DFT results

| Crystal | System | Theory | Remark | Cobalt 2p3/2 core-electron binding energy shift (ΔCEBE) from the same level in the substrate [eV] |
|---|---|---|---|---|
| clean Co(0001) surface | surface Co atom (bonded to H and 9 Co; level with the adsorbate-free surface's top heavy atom; one of 2 alike) beside the adsorbed product of the step B2H6 → H* + B2H5* (B2H6 dissociates at its B-H bond), θ = 1.19 nm⁻² | PBEsol ΔSCF on r2SCAN+rVV10 geometries | its lab check passed, but had no case like this; the product may have lower forms; about the mean of a spin-split line | -0.17 |